Crystal	Symmetry	System	Method	Remark	Binding energy to the dislocation (positive if they attract, charge 0) [eV]	Binding energy to the dislocation (positive if they attract, charge +1) [eV]
SiC (silicon carbide)	P63mc, no. 186	Si_C at the Si core of the basal 90° Shockley partial, 4H polytype, Burgers vector 1/3⟨1-100⟩, line along ⟨11-20⟩, glide plane (0001), core structure: glide set, with the double-period reconstruction, one defect per 12.3 Å of line	DFT-r2SCAN	this method missed its lab check in Si	2.36	2.74